* amorphous InGaZnO4 of low density (4.75 g/cm³), Ga atom (bonded to 4 O; 3.86 Å from the defect) at an O vacancy (charge 0; the missing O was bonded to 1 In, 1 Ga and 1 Zn; nearest metals In at 1.5 Å, Zn at 1.7 Å, Ga at 2.7 Å, Zn at 2.9 Å and Zn at 3.5 Å): LAK on r2SCAN geometries (remark: such values missed their lab check; a learned potential made the glass; includes a lasting rearrangement of the glass) ⁷¹Ga C_Q -17.7 MHz